Calculated properties

The reaction Ta(NtBu)(NMe2)3 → Ta(NtBu)(NMe2)2* + NMe2* (Ta(NtBu)(NMe2)3 = (tert-butylimido)tris(dimethylamido)tantalum) on bare ruthenium(0001) (surface cell area 1.01 nm²) was studied in rev-vdW-DF2//r2SCAN+rVV10 (remark: not checked against measurements), where its reaction energy to the adsorbed products, relative to the separated reactants equals -3.65 eV.